Calculated properties

Task: estimate the r2SCAN meta-GGA result for monoclinic MgGaAl3 (P2_1/m).
Answer: formation energy from the elements 0.04 eV per atom